Calculated properties

## TaSe2, sheet, two layers, turned 180°, Se over Se
HSE06+D3(BJ) results
density of states within about 0.2 eV of the Fermi level: 0.469 states/eV per atom

## Ta2CSeTe, two-dimensional crystal
rev-vdW-DF2 results
density of states within about 0.2 eV of the Fermi level: 0.190 states/eV per atom

## Ni2AsSe2, sheet, two layers, turned 180°, Se over Se
LDA (VWN) results
density of states within about 0.2 eV of the Fermi level: 0.554 states/eV per atom

## Ni3GaTe2, two-dimensional crystal, bilayer, 0° twist, Te atop Te
HSE06+D3(BJ) results
density of states within about 0.2 eV of the Fermi level: 0.404 states/eV per atom

## ordered Sn0.5Ge0.5Te, two-dimensional crystal, bilayer, parallel stacking, Sn above subsurface Te
vdW-DF2 results
density of states within about 0.2 eV of the Fermi level: 0.228 states/eV per atom

## ferrous chloride (FeCl2), two-dimensional crystal, parallel-stacked bilayer, Cl on top of Fe
rev-vdW-DF2 results
density of states within about 0.2 eV of the Fermi level: 0.804 states/eV per atom
spin polarisation near the Fermi level: -100 %
largest spin moment on one atom: 3.498 μB
binding energy of the two layers: 0.229 J/m²

## Mn2SSe2, two-dimensional crystal, double layer, interlayer rotation 180°, Se–Se eclipsed across the interface
HSE06 results
density of states within about 0.2 eV of the Fermi level: 0.211 states/eV per atom
spin polarisation near the Fermi level: 100 %
largest spin moment on one atom: 4.214 μB

## Co2AsTe2, sheet, two layers, turned 180°, Te over Co
OFR2 results
density of states within about 0.2 eV of the Fermi level: 0.547 states/eV per atom

## Ni2SnTe2, sheet, two layers, parallel, Te over Te
r2SCAN+rVV10 results
density of states within about 0.2 eV of the Fermi level: 0.600 states/eV per atom

## Mn2Ga2Se5, two-dimensional crystal, parallel-stacked bilayer, Se on top of Ga
PBEsol+SOC results
density of states within about 0.2 eV of the Fermi level: 0.238 states/eV per atom
largest spin moment on one atom: 4.184 μB
largest orbital moment on one atom, in size: 0.018 μB

## TaNbCSe2, sheet, two layers, turned 180°, Se over Nb
r2SCAN+D3(BJ) results
density of states within about 0.2 eV of the Fermi level: 0.223 states/eV per atom
binding energy of the two layers: 0.505 J/m²

## Ni3GeTe2, two-dimensional crystal, double layer, interlayer rotation 180°, Te–Te eclipsed across the interface
rVV10 results
density of states within about 0.2 eV of the Fermi level: 0.642 states/eV per atom
binding energy of the two layers: 0.395 J/m²

## ErHCl, two-dimensional crystal, parallel-stacked bilayer, Cl on top of H
r2SCAN+D3(BJ) results
density of states within about 0.2 eV of the Fermi level: 2.081 states/eV per atom
spin polarisation near the Fermi level: -97.15 %
largest spin moment on one atom: 2.789 μB
binding energy of the two layers: 0.236 J/m²

## PbSnSe2, sheet, two layers, turned 180°, Pb over a deeper Se
r2SCAN+rVV10 results
density of states within about 0.2 eV of the Fermi level: 0.276 states/eV per atom
binding energy of the two layers: 0.517 J/m²

## cobalt(II) selenide (CoSe), two-dimensional crystal, bilayer, parallel stacking, Se above a hollow site
LDA results
density of states within about 0.2 eV of the Fermi level: 0.964 states/eV per atom
binding energy of the two layers: 0.208 J/m²

## NbSeTe, two-dimensional crystal, parallel-stacked bilayer, Se on top of Nb
LDA results
density of states within about 0.2 eV of the Fermi level: 1.026 states/eV per atom